Computed values

ωB97M-V//r2SCAN+rVV10 predicts that the ligand transfer F* + HI → I* + HF, which hands I to a top Si atom (originally bonded to 3 O and 1 F) on α-cristobalite SiO2(101) with 4.9 F per nm² (1.63 nm² cell) (remark: r2SCAN+rVV10 missed its lab check on barriers) has an E_a from the adsorbed state of 2.10 eV, a transition state energy with respect to the separated reactants of 1.84 eV, a reverse barrier height referenced to the adsorbed products of 1.33 eV and an effective activation energy E_a,eff (largest uphill climb from any state to a later one, desorption included) of 2.10 eV.